Within mBJ, rhombohedral Al3In2N5 (R3m, No. 160) (+2% biaxial strain in the (0001) plane) is found to have a theoretical band-gap energy of 1.9 eV.
Within HSE06 hybrid DFT, trigonal GaCu2ScO4 (P-3m1, No. 164) is found to have a theoretical band-gap energy of 2.5 eV.
Within DFT (PBE), orthorhombic B3NP2 (Imm2, No. 44) is found to have a theoretical band-gap energy of 0.7 eV.
Within rev-vdW-DF2, rhombohedral Hf3Te4 (R-3m, No. 166) (remark: doubtful: it includes the strain energy of another functional's geometry) is found to have a ΔEf of -0.5 eV per atom.